r²SCAN predicts that the neutral point defect V_Sn in Sc2Zn2Sn (space group P4/mbm) (30-atom supercell, referenced to the pure elements) has a defect formation energy of 2.56 eV.